At the DFT-r2SCAN level, NbMnCo4 (F-43m) shows a maximum local moment m_max of 3.64 Bohr magnetons, a saturation magnetic polarisation J_s of 1.46 T, a magnitude of the spin polarization at the Fermi level of 34 % and an energy change from FM to the most stable non-FM ordering of 76 meV per magnetic atom.